DFT results

## ZnMoNb2 in P4/mmm, uniaxial strain ε = -0.75% along [110]
PET-OMat-S (machine-learned potential) results
remark: without LO-TO splitting
highest optical phonon frequency at Γ: 239 cm⁻¹

## Ga3P2As in P3m1, -3% (0001) biaxial strain
LDA results
theoretical direct gap E_g,dir: 1.192 eV

## MgZn5S4Te2 in Cm
r2SCAN+rVV10 results
volume per atom: 22.6 Å3/atom

## Sr3CaS4 in Cmmm
PET-OMat-S+D3(BJ) (machine-learned potential) results
lowest Γ-point phonon frequency excluding acoustic modes (imaginary reported as negative): 88.69 cm⁻¹
Tr(κ_L)/3 at room temperature: 8.816 W/(m K)
isotopically pure lattice thermal conductivity κ_pure at room temperature, averaged over x, y and z: 8.906 W/(m K)

## RbLiCd3O4 in Cm
HSE06 results
formation energy: -1.21 eV atom⁻¹

## SnNiPdTi in F-43m
r2SCAN+rVV10 results
DOS within ~0.2 eV of E_F: 0.596 states/eV per atom
average v_F: 3.488 10⁵ m/s

## TiSc2O5 in Cmc21
HSE06 results
lowest Γ-point phonon frequency excluding acoustic modes (imaginary reported as negative): 71.10 cm⁻¹

## BiScRa2O6 in Fm-3m
r2SCAN results
remark: doubtful
orientationally averaged effective hole mass (harmonic average): 1.281 m₀

## ScAlN2 in C2/m, +2% uniaxial strain along [100]
r2SCAN results
total energy per atom referenced to zero strain: 5.667 meV/atom
uniaxial stress σ (positive in tension): 9.362 GPa

## LaInF6 in Fm-3m
HSE06 results
theoretical direct gap E_g,dir: 8.361 eV
orientationally averaged effective hole mass (harmonic average): 1.172 m₀
isotropic shear modulus μ (Hill approximation): 26.64 GPa
VRH-averaged elastic modulus E: 71.45 GPa
second-order elastic constant C11: 188.1 GPa
second-order elastic constant C12: 18.17 GPa

## Al5In in Pmmm, in the AgAl5 lattice
PET-OMat-S (machine-learned potential) results
lowest Γ-point phonon frequency excluding acoustic modes (imaginary reported as negative): 64.51 cm⁻¹

## Mo5Ta in Cmmm
r2SCAN results
lowest Γ-point phonon frequency excluding acoustic modes (imaginary reported as negative): 158.3 cm⁻¹